Crystal; Space group; Functional; Result
RbBi; P21/c; r²SCAN+rVV10 shifted to the HSE06 gap; "refractive index in the long-wavelength limit 3.15; electronic contribution to the dielectric constant 9.90; index of refraction at 589 nm 3.40; long-wavelength birefringence 0.623; Δn(589 nm) 0.906; absorption threshold for vertical transitions at α = 1 μm⁻¹ 0.89 eV"
K2TaF6; P42/mnm; r²SCAN shifted to the HSE06 gap; "refractive index in the long-wavelength limit 1.40; electronic contribution to the dielectric constant 1.96; index of refraction at 589 nm 1.42; long-wavelength birefringence 0.014; Δn(589 nm) 0.025; absorption threshold for vertical transitions at α = 1 μm⁻¹ 6.66 eV"
Cu2HgSiSe2S2; Fmm2; r²SCAN shifted to the HSE06 gap; "refractive index in the long-wavelength limit 2.86; electronic contribution to the dielectric constant 8.15; index of refraction at 589 nm 3.13; long-wavelength birefringence 0.187; Δn(589 nm) 0.258; absorption threshold for vertical transitions at α = 1 μm⁻¹ 1.37 eV"
RbLi2AcBr6; R-3; r²SCAN+rVV10 shifted to the HSE06 gap; "refractive index in the long-wavelength limit 1.69; electronic contribution to the dielectric constant 2.86; index of refraction at 589 nm 1.72; long-wavelength birefringence 0.024; Δn(589 nm) 0.027; νd 34"
Li2Sc2PaSe6; C2/m; r²SCAN shifted to the HSE06 gap; "refractive index in the long-wavelength limit 2.49; electronic contribution to the dielectric constant 6.22; index of refraction at 589 nm 2.49; long-wavelength birefringence 0.230; Δn(589 nm) 0.163; absorption threshold for vertical transitions at α = 1 μm⁻¹ 1.68 eV"
CsLiVCl6; P312; r²SCAN+U+rVV10 shifted to the HSE06 gap; "refractive index in the long-wavelength limit 1.81; electronic contribution to the dielectric constant 3.26; index of refraction at 589 nm 1.91; long-wavelength birefringence 0.005; Δn(589 nm) 0.027; absorption threshold for vertical transitions at α = 1 μm⁻¹ 2.50 eV"
BaYZn3CoO7; Cmc21; r²SCAN+U shifted to the HSE06 gap; "refractive index in the long-wavelength limit 1.94; electronic contribution to the dielectric constant 3.76; index of refraction at 589 nm 2.00; long-wavelength birefringence 0.022; Δn(589 nm) 0.026; νd 19"
Na2LiBN2; C2/m; r²SCAN shifted to the HSE06 gap; "refractive index in the long-wavelength limit 1.80; electronic contribution to the dielectric constant 3.25; index of refraction at 589 nm 1.85; long-wavelength birefringence 0.213; Δn(589 nm) 0.231; νd 27"